First-principles data

Calculations on a neutral S vacancy (site 6 of 7) in NbW3S7Se in Cm (24-atom cell, from the pure elements) with vdW-DF3-opt1 (remark: doubtful: it includes the strain energy of another functional's geometry) yield an E_f of 3.17 eV.